When SnSi7C8 in R3m (-1% biaxial strain in the (0001) plane) is calculated with r2SCAN, the hole mass (harmonic mean over directions) is 0.601 m_e, the energy relative to the unstrained cell is 4.021 meV/atom and the mean in-plane stress, positive in tension is -5.845 GPa. When Na2NbVS4 in P-6m2 is calculated with LDA, the hole mass (harmonic mean over directions) is 0.855 m_e.